Within r²SCAN, ferroelectric LN (remark: doubtful: it includes the strain energy of another functional's geometry) is found to have a structural energy difference relative to the R-3c form of -33.52 meV per atom.